Calculated properties

Q: What does RPBE give for the (110) surface of FeCoNiGa in F-43m (slab: large)?
A: The adsorption energy of C by RPBE is 1.76 eV, the adsorption energy of O by RPBE is 0.03 eV and the adsorption energy of C less that of O by RPBE is 1.73 eV.

Q: What does r²SCAN+rVV10 give for monoclinic CsAg3Se2 in C2/m?
A: The density is 6.65 g/cm³, the energy above competing phases is -20 meV/atom and the cohesive energy is 3.15 eV/atom.

Task: estimate the HSEsol result for triclinic Mg16Cd7Sb2Te23 in P1.
Answer: calculated band gap 1.5 eV

Q: What does DFT (r2SCAN) give for the (101) surface of IrSiP3 in Pc (remark: may be polar)?
A: The surface energy is 1.5 J/m2.